am-InGaZnO4, O atom (bonded to 1 In and 2 Ga; 3.23 Å from the defect) at an O vacancy holding one H (charge +1; as H on metal; the missing O was bonded to 2 In and 1 Zn; nearest metals In at 2.0 Å, In at 2.2 Å, Zn at 2.6 Å, Ga at 3.4 Å and Ga at 3.6 Å)
functional: DFT-r2SCAN
remark: not checked against measurements; a learned potential made the glass; includes a lasting rearrangement of the glass; without the cell's charged background, about 0.2 eV higher per unit of positive charge; with the core hole its sign may differ
initial-state O 1s binding-energy shift (relative to its element's mean in the defect-free film): 0.00 eV
initial-state O 1s binding-energy shift (relative to the same atom without the defect): -0.13 eV